formula & symmetry & theory & CaI₂–CaCl₂ mixing energy (R3̄m endmembers as reference) [meV atom⁻¹] \\
\hline
calcium chloride iodide (CaICl) & C2/m, #12 & r2SCAN+rVV10 & 8.717 \\